We ran LDA on a (11$\bar{2}$0)-oriented ZnLaAsN surface (space group P6$_{3}$mc, no. 186) (8.0 Å film) (remark: doubtful: it includes the strain energy of another functional's geometry) and found that its surface energy is 0.89 J/m².
When a neutral Ti interstitial in Ni$_{3}$TiSi$_{4}$ (space group Pm, no. 6) (32-atom cell) is calculated with HSE06 (remark: doubtful: a label or description may not fit the structure that was computed), the density of states within about 0.4 eV of the Fermi level is 0.334 states/eV per atom.
We ran PBEsol on an aluminum substitutional on germanium (site 2 of 3) in hexagonal Ge6 Mn6 Sm1 (space group P6/mmm) (1 in every 18 substituted) (remark: doubtful) and found that its substitution energy is 0.89 eV.
When the (10-10) surface of Ta3W4Mo2 (space group P-3m1) (7.8 Å film) is calculated with vdW-DF-C09, the work function is 3.73 eV.
We ran SevenNet-0 (machine-learned potential) on Hf$_{4}$Sr$_{4}$O$_{11}$ (space group Pmm2, no. 25) and found that its volume is 14.6 Å³ per atom.
We ran HSE06 on a neutral vacancy on the Ge sublattice (10-fold site) in Ti$_{3}$HfGe$_{2}$Si$_{6}$ (space group C2, no. 5) (36-atom cell, from the pure elements) (remark: doubtful: it includes the strain energy of another functional's geometry) and found that its formation energy is 2.23 eV.
When Ga$_{4}$NiRuY$_{2}$ (space group Amm2, no. 38) is calculated with r2SCAN, the lattice constant a is 6.868 Å, the lattice constant b is 4.105 Å and the lattice constant c is 10.08 Å.
We ran optB88-vdW on Pb substituting for Mo (next to 2 V and 6 W) in VW5Mo6 (space group Immm) (1 in 12) and found that its density of states within about 0.4 eV of the Fermi level is 0.588 states/eV per atom.